Computed values

Calculations on TiV2SnO [Cmcm] with rSCAN yield an electronic density of states near the Fermi level (within about 0.4 eV) of 0.637 states/eV per atom.

With vdW-DF3-opt1, we obtain for Bi substituting for Ge in Hf2Ge [I4/mcm] (1 in 8) an electronic density of states near the Fermi level (within about 0.4 eV) of 0.430 states/eV per atom.

With HISS, we obtain for Al2CuTi [R-3m] an electronic density of states near the Fermi level (within about 0.4 eV) of 0.564 states/eV per atom.

With r²SCAN+SOC, we obtain for I substituting for Te (next to 1 Sn, 1 Ti and 1 Zr) in Zr2TiSnTe8 [P2/m] (1 in 16) an electronic density of states near the Fermi level (within about 0.4 eV) of 0.336 states/eV per atom.

With HSE06, we obtain for Ga substituting for Sb in Hf2Ti2BiSb [I4mm] (1 in 5) an electronic density of states near the Fermi level (within about 0.4 eV) of 0.498 states/eV per atom.

Calculations on cadmium at the zinc position in IrO5SrZn [C2/c] (substitution level 1/4) with PBEsol yield an electronic density of states near the Fermi level (within about 0.4 eV) of 0.611 states/eV per atom, an electron spin polarization in an energy window around E_F of -3.78 %, a total spin moment m_s of the cell of 5.381 Bohr magnetons and a maximum local spin moment of 0.575 Bohr magnetons.

Calculations on Ba4Mo2O3S5 [C2/m] with HSE06 (remark: doubtful: a missing or small moment may come from starting with too little spin, or none) yield an electronic density of states near the Fermi level (within about 0.4 eV) of 0.325 states/eV per atom.

With HSEsol, we obtain for Ag2CaCu9 [C2/m] an electronic density of states near the Fermi level (within about 0.4 eV) of 0.259 states/eV per atom.